DFT results

Si self-diffusion along the Σ9 (221)[1-10] symmetric tilt grain boundary in diamond-cubic Si (charge 0) was studied in r2SCAN (remark: not checked against measurements; a lower path may exist), where its activation energy for Si self-interstitial migration along [1-10] equals 0.48 eV and its activation energy for Si self-interstitial migration along [11-4] equals 1.25 eV.